r²SCAN-D4/SMD//B3LYP-D4 with no outer waters gives the aqueous equilibrium [Ce(H2O)8]³⁺ + NO2⁻ ⇌ [Ce(NO2)(H2O)7]²⁺ + H2O (ligand, in any protonation state: nitrite) (remark: the same calculation in ωB97M-V/SMD missed its lab check; the method's mean absolute error on like measurements is 10.1 log units; Ce's f orbital was held fixed, which can move it by several kJ/mol) a log10 of the association constant at 25 °C of 6.6.
r²SCAN+rVV10 gives P substituting for Cl in free-standing monolayer BiOCl (remark: such values missed their lab check) an E(−2/+2) - E_VBM of 2.02 eV, an E_CBM - E(−2/+2) of 1.17 eV and a CTL (+2/-2) w.r.t. vacuum of -5.69 eV.
HSE06 ΔSCF on r²SCAN+rVV10 geometries predicts that an N atom (in C4H12NOSi; bonded to H, C and Si; accepting an H bond from O, donating an H bond to O) of the adsorbed product of the step O-SiH2(NHtBu)* + OH → O-SiH(NHtBu)(OH)* + H (earlier: SiH2(NHtBu)2 binds at O-H and loses NHtBu as tBuNH2) on α-cristobalite SiO₂ (101) with silanol number α_OH = 4.9 nm⁻² (single silanols) (θ = 0.61 nm⁻²) (remark: not checked against measurements; the product may have lower forms) has a core-level N 1s binding-energy shift (relative to N bonded to H, C and Si in gaseous SiH2(NHtBu)2) of 0.49 eV.
r²SCAN on HSE06 geometries predicts that Ga on Zr's site in monoclinic ZrO2 (space group P21/c) (charge 0, spin 1/2, about C1 symmetry, nucleus: O with 1 Ga at 2.03 Å and 2 Zr at 2.03 to 2.05 Å, 2.71 Å from the atom with the most spin) (remark: a lower, rearranged state exists) has an eQV_zz/h at the ¹⁷O nucleus of -0.81 MHz and an atomic spin population (Voronoi partitioning) of 0.032 electrons.
r2SCAN predicts that Fe solute atom at the Σ3 (112) symmetric tilt grain boundary about [1-10] in fcc Cu (0.63 nm² per solute atom) (remark: only its sign was checked against measurements) has a change in ideal work of separation per segregant atom, Rice-Wang thermodynamic model, segregant at its most favourable site on either fracture surface (negative if embrittling) of 0.03 eV and a ΔW_sep per unit area with the solute on its preferred fracture surface, at the most stable site of 0.01 J m-2.
rev-vdW-DF2 predicts that the elementary step SiH₂I₂* → SiH₂I* + I* on the F-precovered (5.1 per nm²) Si-terminated IrSi(011) surface, axes b < a < c (cell cross-section 1.57 nm^2) (remark: this method missed its lab check on clean surfaces' barriers; any barrier to entering the layer is left out) has an apparent activation barrier, referenced to the gas-phase reactant of -0.37 eV.
r²SCAN with semicore states predicts that an O atom (bonded to 1 Ga and 3 Zn at 1.87 to 2.06 Å) (the lower in coupling of 2 such) in non-crystalline Ga-Zn oxide of metal composition Ga:Zn = 1:2 (defect-free quenched configuration #6) (remark: such values missed their lab check; a learned potential made the glass) has a ¹⁷O NMR quadrupolar coupling parameter C_Q of -3.68 MHz.
r2SCAN gives CoSi2 (space group Fm-3m) (fluorite-type structure, in shear on (111) along [1-10], other stresses relaxed) (remark: past the first instability in r2SCAN) a minimum Si–Si distance at maximum stress among atoms that are neighbors in the unstrained crystal of 2.35 angstrom, a max. Si-Si interatomic distance at max. stress (zero-strain neighbor list) of 3.63 angstrom, a d_min(Co–Si) at peak stress (neighbor pairs of the unstrained lattice) of 2.29 angstrom and a largest separation of initially neighbouring cobalt and silicon atoms at the highest stress reached of 2.50 angstrom.
r²SCAN on HSE06 geometries gives a substitutional Sc impurity at the La site in hexagonal lanthana (space group P-3m1, No. 164) (charge +1, spin 1/2, about Cs symmetry, nucleus: Sc with 4 O at 1.99 to 2.02 Å, part of the defect, 3.15 Å from the atom with the most spin) (remark: not checked against measurements) a ⁴⁵Sc quadrupolar coupling constant C_Q of -31.7 MHz.
r²SCAN+rVV10 predicts that a shorted capacitor of tetragonal (P4mm) PbZr0.5Ti0.5O3 (001) between Ru(0001) electrodes (11 cation planes thick, ending in PbO, ordered alloy, hcp Ru strained to fit the film, single domain) (remark: not checked against measurements; an interface reacted) has an out-of-plane zero-field polarization of the structure at the film center of 91.8 μC cm⁻², a D (mid-film) of 93.5 μC cm⁻² and an out-of-plane strain at the film centre with respect to bulk constrained to the same in-plane lattice of 0.9 %.
r2SCAN predicts that In on Hf's site next to In on Hf's site in monoclinic HfO2 (space group P21/c) (charge 0) (remark: such values missed their lab check) has an O 1s E_B(defective) − E_B(pristine) in the initial-state picture for an atom 1.3 Å from the defect centre of -0.02 eV, an O 1s E_B(defective) − E_B(pristine) in the initial-state picture for an atom 2.0 Å from the defect centre of 2.42 eV, an O 1s E_B(defective) − E_B(pristine) in the initial-state picture for an atom 2.4 Å from the defect centre of -0.11 eV, an O 1s E_B(defective) − E_B(pristine) in the initial-state picture for an atom 2.7 Å from the defect centre of 0.01 eV, an O 1s E_B(defective) − E_B(pristine) in the initial-state picture for an atom 2.9 Å from the defect centre of -0.10 eV and an O 1s E_B(defective) − E_B(pristine) in the initial-state picture for an atom 3.0 Å from the defect centre of -0.10 eV.
LAK on r²SCAN geometries gives MgZnO₂(Pmc21):In_Mg 6.25%, 1.3×10²¹ cm⁻³ (atomically ordered alloy, neutral dopants on a regular lattice, r2SCAN cell of the dopant-free crystal, SOC off) (remark: not checked against measurements) an rms electron–impurity matrix element times supercell volume at momentum transfer 0.74 Å⁻¹, 1.26 eV from the band edge of 190 eV Å³.
r²SCAN+rVV10 predicts that the reaction F(g) → F(surface) on initially unpassivated ZrN(100) with fluorine adsorbed to an areal density of 1.2 atoms/nm² (0.84 nm^2 surface supercell) (remark: not checked against measurements) has an average ΔE of reaction over the coverage range from zero to the present coverage of -6.13 eV.
HSE06 predicts that near-interfacial Si_i defect in a SiO₂/Si₃N₄ stack (on the amorphous Si₃N₄ side of interface 1 at 2.3 Å, 2 N neighbours in the +2 state and 1 N + 3 Si in the -2 state) (remark: one site in one model; the glass itself may hold the carrier; its rebonding leaves an atom further out short of a bond; not converged with the cell's size; this method missed its lab check) has an optical (vertical) transition level ε_opt(+2→+1) with respect to the valence band maximum of amorphous Si₃N₄ of 2.11 eV, a lattice relaxation energy following the vertical +2 → +1 transition of 1.26 eV, an optical (vertical) transition level ε_opt(+1→+2) with respect to the valence band maximum of amorphous Si₃N₄ of -0.43 eV, a lattice relaxation energy following the vertical +1 → +2 transition of 1.28 eV and a 1D configuration coordinate offset ΔQ, charge states +2/+1 of 3.0 amu^½ Å.
r²SCAN+rVV10 gives Sr-site-substituted SrHfO₃ in the perovskite structure (1 Zn per 8 f.u.) (stress-free cell, symmetry Pm) (remark: not checked against measurements) a calculated E_g of 4.69 eV.
r²SCAN on HSE06 geometries gives a defect pair of a substitutional Al impurity at the Hf site and a substitutional C impurity at the O site in HZO (space group Pc, No. 7) (polar orthorhombic phase, Hf and Zr in alternate (001) planes, charge 0, spin 1/2, on the O site with 2 Hf and 1 Zr at a mean 2.11 Å, about C1 symmetry, nucleus: Al with 3 O at 1.77 to 1.85 Å and 1 C at 1.93 Å, part of the defect, 1.93 Å from the atom with the most spin) (remark: the isotropic part lacks core polarization) a ²⁷Al isotropic hyperfine coupling constant of -52.7 MHz and an axial part b of the aluminum-27 hyperfine interaction (A∥ = A_iso + 2b) of 1.87 MHz.